Crystal  Space group  Functional  Result
Sc6AlInN8  Cm  GGA-PBEsol  mean distance from In to its 6 nearest neighbours 2.311 Å; mean distance from Al to its 6 nearest neighbours 2.139 Å
scandium indium gallium nitride Sc3InGaN5  #8  GGA-PBE  mean distance from In to its 6 nearest neighbours 2.321 Å; mean distance from Ga to its 6 nearest neighbours 2.217 Å